Formula  System  Theory  Binding energy (positive if they attract) (Y_Hf(-1) + Li_i(+1) → Y_Hf–Li_i(0)) [eV]
m-hafnium(IV) oxide  complex of an yttrium-on-hafnium substitution and interstitial lithium  DFT (r2SCAN)  0.30